First-principles data

Q: What does PBEsol give for Ga3N2P (P3m1) (+1.2% biaxial strain in the (0001) plane)?
A: The atomic volume is 14.2 Å³/atom.

Q: What does GFN1-xTB (tight binding) give for Mo4Se3S5 (Cm) (remark: doubtful: it relaxed to a cell whose proportions differ from the given one's by over 8%)?
A: The atomic volume is 18.7 Å³/atom.